With r2SCAN+rVV10, we obtain for Ba2Pd (R3m, #160) an electrons per atom (filled shells, Ba 5p) of 6.0, a band centre from the Fermi level (filled shells, Ba 5p) of -14.28 eV, an electrons per atom (filled shells, Pd 4d) of 9.7 and a band centre from the Fermi level (filled shells, Pd 4d) of -2.99 eV.
With r²SCAN, we obtain for AuZn2 (Cmcm) an interband ε2 (0.5 eV) of 70, an interband ε2 (0.75 eV) of 50, an interband ε2 (1 eV) of 16, an interband ε2 (1.25 eV) of 11, an interband ε2 (1.5 eV) of 12 and an interband ε2 (2 eV) of 18.